Cd2Hg2SeSTe2 (Pmm2, No. 25) (-2.25% biaxial strain in the (010) plane, other dimensions held) was studied in PBE+D4, where its strain-induced change in total energy equals 10.64 meV atom⁻¹ and its mean in-plane normal stress in the tension-positive convention equals -2.556 GPa.

Within PW91, w-boron nitride (P63mc, No. 186) (-2.25% biaxial strain in the (0001) plane) is found to have a computed electronic band gap of 5.13 eV. Experiment gives unstrained BN (phase not stated) a band gap of 6.4 eV (300 K, indirect).

carborundum (P-6m2, No. 187) (+3.6% biaxial strain in the (0001) plane) was studied in HSE06@PBE, where its computed electronic band gap equals 1.96 eV. In experiments on unstrained SiC (6H, P63mc), the band gap is 3.02 eV (298 K).

Within PET-OMat-S (machine-learned potential), ZnMnSeTe (R-3m, No. 166) is found to have a bulk modulus K of 56 GPa.

Within PBE+U, Mn2Zn2Nb2O9 (P-3c1, No. 165) is found to have a largest atomic spin magnetic moment of 4.580 μ_B.

Within MACE-MPA-0 (machine-learned potential), TiVO4 (P21/c) (+1% biaxial strain in the (001) plane) is found to have a strain-induced change in total energy of 1.981 meV atom⁻¹ and a mean in-plane normal stress in the tension-positive convention of 2.897 GPa.

Within DFT-PBE, LuGaYN3 (Imm2, No. 44) (at 3 GPa) is found to have a V/N of 12.6 A^3/atom.

Within PET-MAD-S 1.6 (machine-learned potential), Na2LiBi3S6 (P2/m, No. 10) is found to have a V/N of 22.4 A^3/atom.

Within DFT-PBEsol, Sr3Hf2SnO9 (P-3m1, No. 164) (+1.6% biaxial strain in the (0001) plane) is found to have a CBM effective mass of 0.39 m0.

Within r2SCANh, scandium sesquioxide (R-3c, No. 167) (at 4 GPa) is found to have a computed electronic band gap of 5.76 eV. Experimentally, Sc2O3 (cubic, Ia-3) at ambient pressure has a band gap of 6.0 eV.

Within CHGNet 0.3.0 (machine-learned potential), MnNi2O3 (P-3m1, No. 164) is found to have a min. optical phonon freq. at Γ (imag. as negative) of 99.90 cm-1.

Within RPBE, Fe2PtPd9 (P4/mmm, No. 123) (on the lattice of Fe2PtNi9) is found to have a density of states within about 0.4 eV of the Fermi energy of 0.879 states/eV per atom, a spin polarization near the Fermi level of -19.25 % and a largest atomic spin magnetic moment of 3.126 μ_B.

Within DFT (LDA), Al4PAs2Sb (Pmm2, No. 25) (+3% biaxial strain in the (001) plane, other dimensions held) is found to have a CBM effective mass of 0.17 m0.

anatase titanium(IV) oxide (+1.5% shear strain between [110] and [001]) was studied in PET-MAD-S 1.6 (machine-learned potential), where its strain-induced change in total energy equals 0.271 meV atom⁻¹ and its shear stress component equals 0.548 GPa.

Within DFT-PBE, cubic perovskite strontium hafnium oxide (at 8 GPa) (remark: doubtful) is found to have a hole effective mass (harmonic mean over directions) of 1.223 m0.

CdZnSiO4 (Pmma, No. 51) was studied in DFT-PBE (remark: doubtful), where its hole effective mass (harmonic mean over directions) equals 2.750 m0.